First-principles data

amorphous In-Ga-Zn-O (In:Ga:Zn = 2:1:1), O atom (neighbours Ga at 1.86 Å (which has 4 O), Ga at 1.92 Å (4 O), In at 2.12 Å (6 O), In at 2.62 Å (6 O); 2.42 Å from the defect) at interstitial H (charge -1; as H on metal; nearest metals Ga at 1.9 Å, In at 2.0 Å, Zn at 2.5 Å, In at 3.0 Å and In at 3.1 Å); r2SCAN (remark: such values missed their lab check; a learned potential made the glass; usually not the lowest form at this charge; the sign means little, as η is near 1); C_Q(¹⁷O): -2.33 MHz; quadrupolar asymmetry parameter ηQ: 0.88
amorphous In-Ga-Zn-O (In:Ga:Zn = 4:1:1), O atom (bonded to 4 In at 2.10 to 2.27 Å), defect-free quenched configuration #3; LAK on r2SCAN geometries (remark: such values missed their lab check; a learned potential made the glass); C_Q(¹⁷O): 1.42 MHz
amorphous In-Ga-Zn oxide (In:Ga:Zn = 4:2:3), O atom (bonded to 2 In and 2 Zn; 2.70 Å from the defect) at interstitial H (charge -1; as H on metal; nearest metals Zn at 1.6 Å, Zn at 2.0 Å, Ga at 2.5 Å, In at 3.2 Å and In at 3.2 Å); r2SCAN (remark: such values missed their lab check; a learned potential made the glass; usually not the lowest form at this charge); C_Q(¹⁷O): 2.70 MHz; quadrupolar asymmetry parameter ηQ: 0.37
non-crystalline InGaZnO4 formed by cooling at 3 kelvin per picosecond, O atom (bonded to 1 Ga and 3 Zn; 3.10 Å from the defect) at an O vacancy holding one H (charge -1; as H on metal; the missing O was bonded to 2 Ga and 1 Zn; nearest metals Ga at 1.6 Å, Zn at 1.7 Å, Ga at 2.1 Å, Ga at 3.1 Å and Zn at 3.5 Å); HSE06 on r2SCAN geometries (remark: such values missed their lab check; a learned potential made the glass; it may ionize in a larger cell; metals trap two of the electrons, and in HSE06 such forms are almost never as stable as charge +1; the sign means little, as η is near 1); C_Q(¹⁷O): 1.92 MHz
amorphous In-Zn mixed oxide with a molar In-to-Zn ratio of 1:1, O atom (bonded to 3 In and 1 Zn at 2.02 to 2.31 Å), defect-free quenched configuration #2; LAK on r2SCAN geometries (remark: such values missed their lab check; a learned potential made the glass); C_Q(¹⁷O): -1.88 MHz
glassy Ga2O3, O atom (bonded to 4 Ga; 3.49 Å from the defect) at interstitial H (charge -1; as a hydroxyl; nearest metals Ga at 2.0 Å, Ga at 2.5 Å, Ga at 2.5 Å, Ga at 3.1 Å and Ga at 3.7 Å); HSE06 on r2SCAN geometries (remark: such values missed their lab check; a learned potential made the glass; metals trap two of the electrons, and in HSE06 such forms are almost never as stable as charge +1; the sign means little, as η is near 1); C_Q(¹⁷O): -3.15 MHz
amorphous In-Ga-Zn oxide (In:Ga:Zn = 3:1:1), O atom (bonded to 1 In and 2 Ga; 3.77 Å from the defect) at interstitial H (charge +1; as a hydroxyl; nearest metals In at 2.6 Å, In at 2.7 Å, In at 2.8 Å, Ga at 2.8 Å and In at 3.0 Å); HSE06 on r2SCAN geometries (remark: such values missed their lab check; a learned potential made the glass); C_Q(¹⁷O): 4.79 MHz
amorphous In-Ga-Zn oxide (In:Ga:Zn = 2:1:3), O atom (bonded to 1 In, 1 Ga and 2 Zn; 2.95 Å from the defect) at interstitial H (charge -1; as a hydroxyl; nearest metals Zn at 2.3 Å, Zn at 2.4 Å, Zn at 2.5 Å, In at 2.5 Å and Zn at 2.7 Å); r2SCAN (remark: such values missed their lab check; a learned potential made the glass; it may ionize in a larger cell; metals trap two of the electrons, and in HSE06 such forms are almost never as stable as charge +1; includes a lasting rearrangement of the glass); C_Q(¹⁷O): -1.85 MHz; quadrupolar asymmetry parameter ηQ: 0.50
amorphous In-Ga mixed oxide with a molar In-to-Ga ratio of 2:1, O atom (bonded to 3 In at 2.07 to 2.21 Å), defect-free quenched configuration #1; r2SCAN with semicore states (remark: such values missed their lab check; a learned potential made the glass); C_Q(¹⁷O): 3.89 MHz
amorphous In-Ga-Zn-O (In:Ga:Zn = 1:3:2), O atom (bonded to 1 Ga and 2 Zn at 1.79 to 1.94 Å) (the lower in coupling of 2 such), defect-free quenched configuration #2; LAK on r2SCAN geometries (remark: such values missed their lab check; a learned potential made the glass); C_Q(¹⁷O): 4.18 MHz
amorphous In2O3, O atom (neighbours In at 2.03 Å (which has 5 O), In at 2.19 Å (6 O), In at 2.21 Å (6 O), In at 2.22 Å (5 O); 2.58 Å from the defect) at an O vacancy (charge +2; the missing O was bonded to 4 In; nearest metals In at 1.9 Å, In at 2.3 Å, In at 2.6 Å, In at 2.8 Å and In at 3.0 Å); r2SCAN (remark: such values missed their lab check; a learned potential made the glass); C_Q(¹⁷O): 2.17 MHz; quadrupolar asymmetry parameter ηQ: 0.50
amorphous In-Zn mixed oxide with a molar In-to-Zn ratio of 1:3, O atom (bonded to 1 In and 3 Zn; 3.53 Å from the defect) at interstitial H (charge +1; as a hydroxyl; nearest metals Zn at 2.1 Å, Zn at 2.4 Å, In at 2.6 Å, In at 2.7 Å and Zn at 2.7 Å); r2SCAN (remark: such values missed their lab check; a learned potential made the glass; includes a lasting rearrangement of the glass; the sign means little, as η is near 1); C_Q(¹⁷O): 1.56 MHz; quadrupolar asymmetry parameter ηQ: 0.98